When Sr2FeSbO6 [P-1] is calculated with r2SCAN+U, the nearest neighbours (Sb–O) is 1.98 Å, the nearest neighbours (Fe–O) is 2.01 Å and the nearest neighbours (Sr–O) is 2.54 Å.
We ran r2SCAN meta-GGA on Zr2TiNi4Sb4 [#6] and found that its nearest neighbours (Ni–Sb) is 2.48 Å, its nearest neighbours (Zr–Ni) is 2.71 Å and its nearest neighbours (Ti–Sb) is 2.74 Å.
When RhH [Fm-3m] is calculated with r2SCAN meta-GGA, the nearest neighbours (Rh–H) is 2.01 Å.
We ran r2SCAN meta-GGA on Th2PuP3 [#71] and found that its nearest neighbours (Pu–P) is 2.90 Å and its nearest neighbours (Th–P) is 2.91 Å.